We ran r2SCAN + SOC on SrThNb2O8 (space group I-4) and found that its r²SCAN energy gap with spin-orbit interaction is 4.49 eV.
When Cs3KZn2Cl8 (space group P-3m1) is calculated with r2SCAN + SOC, the r²SCAN energy gap with spin-orbit interaction is 5.38 eV.
When K6CdBr8 (space group Fm-3m, No. 225) is calculated with r2SCAN + SOC, the r²SCAN energy gap with spin-orbit interaction is 4.01 eV.
When NaRaY(BO3)2 (space group R-3, No. 148) is calculated with r2SCAN + SOC, the r²SCAN energy gap with spin-orbit interaction is 4.21 eV.
When C16H14CaN2O4 (space group C2/c, No. 15) is calculated with r2SCAN + SOC, the r²SCAN energy gap with spin-orbit interaction is 2.97 eV.
We ran r2SCAN + SOC on LiCa2ReN4 (space group P21/m) and found that its r²SCAN energy gap with spin-orbit interaction is 2.06 eV.
When GeS (germanium monosulfide) (space group P2_12_12_1, No. 19) is calculated with r2SCAN + SOC, the r²SCAN energy gap with spin-orbit interaction is 1.36 eV. Experimentally, GeS (phase not stated) has a band gap of 1.65 eV (indirect, bulk).
When Mg2BeCl6 (space group C2/c, No. 15) is calculated with r2SCAN + SOC, the r²SCAN energy gap with spin-orbit interaction is 6.12 eV.
We ran r2SCAN + SOC on WMo2S6 (space group P3m1, No. 156) and found that its r²SCAN energy gap with spin-orbit interaction is 1.07 eV.
We ran r2SCAN + SOC on In2Sn3F8 (space group C2/c, No. 15) and found that its r²SCAN energy gap with spin-orbit interaction is 2.92 eV.
When TlBa2SbO6 (space group Fm-3m) is calculated with r2SCAN + SOC, the r²SCAN energy gap with spin-orbit interaction is 0.23 eV.
We ran r2SCAN + SOC on Ag10Si3S11 (space group P-1, No. 2) and found that its r²SCAN energy gap with spin-orbit interaction is 1.38 eV.